Calculated properties

Crystal & Symmetry & Case & Method & Remark & Result \\
\hline
InGaZnO4 (indium gallium zinc oxide) & P2/m & Zn vacancy complexed with a Si dopant on a Ga site (V(Zn)–Si(Ga)), Ga and Zn ordered in rows, charge 0, spin 1/2, about C1 symmetry, nucleus: O with 2 Ga at 1.87 to 2.18 Å and 2 Zn at 2.01 to 2.03 Å, 2.54 Å from the atom with the most spin & r²SCAN on HSE06 geometries & this charge is never the stable one; in a test radical the isotropic part was over 25% off the all-electron value & ¹⁷O isotropic hyperfine coupling constant -13.5 MHz; A_dip(¹⁷O) (A∥ = A_iso + 2A_dip) -15.6 MHz \\
RuCpEt(CO)2 adsorbed on α-cristobalite SiO2(101) with 4.9 single silanols per nm² & - & 0.61 intact molecules per nm² & rev-vdW-DF2//r²SCAN+rVV10 & the same calculation in r2SCAN+rVV10 missed its lab check & electronic adsorption energy ΔE_ads, exothermic negative -0.68 eV \\